Calculated properties

formula & space group & system & functional & WF [eV] \\
\hline
W$_2$IrRh & I4/mmm & (100) facet, film thickness 5.8 Å & HSEsol & 4.7 \\
Pd$_2$Al & - & (001) slab, thickness: approx. 15 Å & vdW-DF3-opt1 & 5.1 \\